DFT results

DFT-r2SCAN run on MgRh2Pt (P4/mmm) finished: mean density of states in a window of roughly ±0.4 eV centred on EF = 0.769 states/eV per atom
DFT-PBEsol run on Nb6WZn (I4/mmm), neutral antisite W on the Zn sublattice (W_Zn), supercell size: 32 atoms finished: mean density of states in a window of roughly ±0.4 eV centred on EF = 0.936 states/eV per atom
MEAM (force field) run on manganese(10-10) surface (P63/mmc), 8.5 Å thick film finished: E_surf = 1.39 J m⁻²
DFT-HSE06 run on Hf4FeGa (P4/mcc), Sn substituting for Ga, 1 in 4 finished: mean density of states in a window of roughly ±0.4 eV centred on EF = 0.619 states/eV per atom